First-principles data

MACE-MPA-0 (machine-learned potential) predicts that S substituting for I (site 1 of 2) in Ba4PbSeI2 (P2/m) (1 in 8) has a substitution energy of -0.2 eV.

optB88-vdW predicts that As incorporated on the Ge sublattice in Ni2Ge (P63/mmc) (1 in 12) (remark: doubtful: it includes the strain energy of another functional's geometry) has a substitution energy of 0.3 eV.